Simulation summary

[LDA] GeMgO8Zn5 (Immm) (remark: doubtful: it includes the strain energy of another functional's geometry): mixing energy relative to Mg6GeO8 and Zn6GeO8 in the Fm-3m structure = -1.576 meV/atom